Task: estimate the r2SCAN+rVV10 result for the etch step *Al + *OH + HCl(g) + H2O(g) → *Al-Cl + H2O(g) + H2O(g) (HCl turning OH into H2O, with H2O as the proton's relay) on amorphous Al₂O₃ surface with 7.2 OH nm⁻² (lateral cell area of 1.11 nm²) (remark: one patch of a glass that a learned potential made; other bonds change too; the surface is metastable, as it has a lower form).
Answer: new Al–Cl bond length in the product 2.14 Å